{"compound": "CrCs2O4", "space_group": "C2/m, no. 12", "system": "compare: structure", "method": "LDA against the same structure", "energy in LDA above the lower structure in its try's report [meV per atom]": 20}
{"compound": "Na2S", "space_group": "P-62m, no. 189", "system": "compare: structure", "method": "LDA against the same structure", "energy in LDA above the lower structure in its try's report [meV per atom]": 32}
{"compound": "TlLiO2", "space_group": "I41/amd, no. 141", "system": "compare: structure", "method": "LDA against the same structure", "energy in LDA above the lower structure in its try's report [meV per atom]": 6}
{"compound": "ScLiCs2Br6", "space_group": "Fm-3m, no. 225", "system": "compare: structure", "method": "LDA against the same structure", "energy in LDA above the lower structure in its try's report [meV per atom]": 5}